DFT results

We ran r2SCAN on monoclinic SrCa₄P₈ [C2/m, monoclinic] and found that its elastic tensor component C11 is 112 GPa, its elastic tensor component C12 is 26.4 GPa, its elastic tensor component C13 is 30.0 GPa, its elastic tensor component C22 is 109 GPa, its elastic tensor component C23 is 24.7 GPa and its elastic tensor component C33 is 107 GPa.
When PbICl [Pnma] is calculated with r2SCAN+rVV10, the elastic tensor component C11 is 33.7 GPa, the elastic tensor component C12 is 30.0 GPa, the elastic tensor component C13 is 10.6 GPa, the elastic tensor component C22 is 51.5 GPa, the elastic tensor component C23 is 30.3 GPa and the elastic tensor component C33 is 39.9 GPa.
When monoclinic C₅H₅N₆NaO [P2₁/c, monoclinic] is calculated with r2SCAN+rVV10, the elastic tensor component C44 is 2.6 GPa, the elastic tensor component C55 is 4.5 GPa, the elastic tensor component C66 is 11.5 GPa, the elastic tensor component C15 is 2.0 GPa, the elastic tensor component C25 is 0.6 GPa and the elastic tensor component C35 is -0.9 GPa.
When orthorhombic Ca₅Si₂O₈(SO₄) [Pnma, orthorhombic] is calculated with r2SCAN, the elastic tensor component C44 is 50.9 GPa, the elastic tensor component C55 is 35.5 GPa and the elastic tensor component C66 is 44.5 GPa.
We ran r2SCAN on tetragonal CrPt₆Al [P4/mmm, tetragonal] and found that its elastic tensor component C11 is 329 GPa, its elastic tensor component C12 is 198 GPa, its elastic tensor component C13 is 194 GPa, its elastic tensor component C33 is 338 GPa, its elastic tensor component C44 is 105 GPa and its elastic tensor component C66 is 113 GPa.
When cubic K₃AsS₃ [P2₁3, cubic] is calculated with r2SCAN+rVV10, the elastic tensor component C11 is 33.7 GPa, the elastic tensor component C12 is 12.9 GPa and the elastic tensor component C44 is 10.0 GPa.
When FeIn2Te3Se [P1] is calculated with r2SCAN+rVV10, the elastic tensor component C44 is 22.4 GPa, the elastic tensor component C55 is 21.5 GPa, the elastic tensor component C66 is 24.7 GPa, the elastic tensor component C14 is 0.1 GPa, the elastic tensor component C15 is 2.5 GPa and the elastic tensor component C16 is -1.9 GPa.
When tetragonal Ru₂TiAl [P4/mmm, tetragonal] is calculated with r2SCAN, the elastic tensor component C11 is 402 GPa, the elastic tensor component C12 is 130 GPa, the elastic tensor component C13 is 144 GPa, the elastic tensor component C33 is 394 GPa, the elastic tensor component C44 is 78.6 GPa and the elastic tensor component C66 is 116 GPa.